DFT results

Crystal & Symmetry & System & Method & Result \\
\hline
Sn$_{5}$SSe$_{3}$Te & I4mm, no. 107 & at 1 GPa & DFT (r2SCAN) & relative change in volume ΔV/V$_{0}$ -2.400 % \\
Ti$_{3}$Ga$_{5}$ & Pmmm, no. 47 & - & DFT (LDA) & density of states within about 0.2 eV of the Fermi energy 0.538 states/eV per atom \\